crystal  system  functional  result
gaseous GeHEt  name: ethylhydridogermanium  ωB97M-V//ωB97X-D3(BJ)  Ge 4p share of the extra electron's orbital in the relaxed anion 96 %; root-mean-square radius of the extra electron's orbital in the relaxed anion 2.1 Å
gaseous GeMe2(OMe)  name: methoxodimethylgermanium  ωB97M-V//ωB97X-D3(BJ)  Ge 4p share of the extra electron's orbital in the relaxed anion 47 %; Ge 4s share of the extra electron's orbital in the relaxed anion 20 %; C 2p share of the extra electron's orbital in the relaxed anion 12 %; O 2p share of the extra electron's orbital in the relaxed anion 9 %; H 1s share of the extra electron's orbital in the relaxed anion 6 %; root-mean-square radius of the extra electron's orbital in the relaxed anion 2.0 Å
gaseous Ge(vinyl)3  name: trivinylgermanium  ωB97M-V//ωB97X-D3(BJ)  Ge 4p share of the extra electron's orbital in the relaxed anion 54 %; C 2p share of the extra electron's orbital in the relaxed anion 20 %; Ge 4s share of the extra electron's orbital in the relaxed anion 18 %; H 1s share of the extra electron's orbital in the relaxed anion 4 %; root-mean-square radius of the extra electron's orbital in the relaxed anion 2.1 Å
gaseous Ge(SiH3)3  name: tris(silyl)germanium  ωB97M-V//ωB97X-D3(BJ)  Ge 4p share of the extra electron's orbital in the relaxed anion 56 %; Ge 4s share of the extra electron's orbital in the relaxed anion 18 %; H 1s share of the extra electron's orbital in the relaxed anion 13 %; Si 3p share of the extra electron's orbital in the relaxed anion 9 %; root-mean-square radius of the extra electron's orbital in the relaxed anion 2.1 Å